Calculated properties

Calculations on a N atom occupying a S lattice site (N$_\text{S}$) in CuPdSbS$_3$ (space group P2$_1$2$_1$2$_1$) (position 4a, x/a = 0.22, y/b = 0.13, z/c = 0.91) with r2SCAN with HSE06 band edges yield a (0/-1) acceptor level above the valence band of 0.03 eV and a (0/-1) acceptor level below the conduction band of 1.32 eV.